{"formula": "amorphous SiO2 with 4.1 OH per nm²", "case": "band of the Si-O stretch of O bonded to Hf and Si (the lower in wavenumber of 2 such; one mode per cell) at the reacting site after the step (O)2Hf(NEtMe)2* + H2O → (O)2Hf(NEtMe)(OH)* + HNEtMe (earlier: Hf(NEtMe)4 binds at O-H and loses NEtMe as HNEtMe, then the grafted group loses NEtMe as HNEtMe to another O-H), 1.5 nm² cell", "xc": "r²SCAN+rVV10", "remark": "one small patch, and a learned potential made the glass; the product may have lower forms", "mean length of the stretching bonds [Å]": 1.603, "Cartesian force constant between the bond's two atoms (along the bond) [eV/Å²]": 27.5}
{"formula": "amorphous Si3N4 with 4.3 NH2/nm² and 4.3 NH/nm²", "case": "band of the Si-N stretch of NH2 bonded to Si (the lower in wavenumber of 2 such; one mode per cell) at the reacting site after the step N-H* + HfCl4 → N-HfCl3* + HCl, cell covering 1.2 square nanometres", "xc": "PBEsol", "remark": "one small patch, and a learned potential made the glass; the product may have lower forms", "mean length of the stretching bonds [Å]": 1.742}
{"formula": "bare Mo(110)", "case": "band of the Ga-C stretch of CH3 bonded to Ga (one mode per cell) at the reacting site after the step GaMe3 → GaMe2* + Me*, 1.1 nm² cell", "xc": "r²SCAN+rVV10", "remark": "the product may have lower forms", "mean length of the stretching bonds [Å]": 1.973, "Cartesian force constant between the bond's two atoms (along the bond) [eV/Å²]": 10.3}
{"formula": "Ru(0001) with hcp-site O at one-quarter-monolayer coverage in a (2×2) arrangement", "case": "band of the C-H stretch of CH3 bonded to N (the lower in wavenumber of 2 such; one mode per cell) at the reacting site after the step SiMe3(NMe2) → SiMe3* + NMe2*, cell covering 1.0 square nanometres", "xc": "rev-vdW-DF2", "remark": "the product may have lower forms", "mean length of the stretching bonds [Å]": 1.135}
{"formula": "hydroxylated m-HfO2(001) (7.6 μ-OH per nm²)", "case": "band of the O-H stretch of hydrogen-bonded OH bonded to two Hf (the lower in wavenumber of 2 such; one mode per cell) at the reacting site after the step O-H* + MoO2Cl2 → O-MoO2Cl* + HCl, cell covering 1.1 square nanometres", "xc": "PBEsol", "remark": "the product may have lower forms", "mean length of the stretching bonds [Å]": 1.034}
{"formula": "OH-terminated amorphous InGaZnO4 (6.9 OH nm⁻²)", "case": "band of the O-H stretch of OH bonded to Ga and In (one mode per cell) at the reacting site before the step O-H* + O-AlMe2* → (O)2AlMe* + CH4 (earlier: AlMe3 monomer binds at O-H and loses Me as CH4), cell covering 1.2 square nanometres", "xc": "rev-vdW-DF2", "remark": "one small patch, and a learned potential made the glass", "mean length of the stretching bonds [Å]": 0.974}
{"formula": "bare (0001) surface of α-Al2O3", "case": "band of the symmetric Mo-F stretch of F bonded to Mo (mixed with the Al-O stretch of O bonded to three Al and Mo; one mode per cell) at the reacting site after the step MoF6 → MoF5* + F*, cell covering 1.4 square nanometres", "xc": "r²SCAN+rVV10", "remark": "the product may have lower forms", "mean length of the stretching bonds [Å]": 1.844, "Cartesian force constant between the bond's two atoms (along the bond) [eV/Å²]": 22.9}
{"formula": "Si(111) covered with hydrogen except at the reacting site", "case": "band of the Si-Si stretch of SiH bonded to two Cl and Si (mixed with the motion of the slab's own bonds; symmetric Si-Cl stretch of Cl bonded to Si; one mode per cell) at the reacting site after the step SiHCl3(g) → SiHCl2* + Cl* (at two neighbouring top atoms (bare Si and bare Si)), cell covering 1.2 square nanometres", "xc": "PBEsol", "remark": "the product may have lower forms", "mean length of the stretching bonds [Å]": 2.350}
{"formula": "Si0.5Ge0.5(100), with OH on each dimer's Si and H on its Ge, on alternate sides of the row", "case": "band of the Si-O stretch of O bonded to Hf and Si (mixed with the Hf-O stretch of O bonded to Hf and Si; one mode per cell) at the reacting site after the step O-H* + HfCl4 → O-HfCl3* + HCl, 1.2 nm² cell", "xc": "r²SCAN+rVV10", "remark": "one random arrangement of the alloy; the product may have lower forms", "mean length of the stretching bonds [Å]": 1.667, "Cartesian force constant between the bond's two atoms (along the bond) [eV/Å²]": 19.2, "share of the named motion in the band [%]": 56}
{"formula": "clean (111) surface of iridium", "case": "band of the symmetric Ir-C stretch of C bonded to three Ir and O (mixed with the skeletal bend at Ir bonded to C and 9 Ir; skeletal bend at Ir bonded to C, Co and 9 Ir; one mode per cell) at the reacting site after the step CoCp(CO)2 → Co(C5H5)(CO)* + CO*, cell covering 1.0 square nanometres", "xc": "r²SCAN+rVV10", "remark": "the product may have lower forms", "mean length of the stretching bonds [Å]": 2.105, "Cartesian force constant between the bond's two atoms (along the bond) [eV/Å²]": 2.3, "share of the named motion in the band [%]": 22}
{"formula": "AlN(10-10), with one NH2 on each top Al and one H on each top N", "case": "band of the Al-N stretch of NH2 bonded to Al (2 modes per cell) at the reacting site after the step N-H* + Hf(NMe2)4 → N-Hf(NMe2)3* + HNMe2, 0.9 nm² cell", "xc": "rev-vdW-DF2", "remark": "the product may have lower forms", "mean length of the stretching bonds [Å]": 1.841}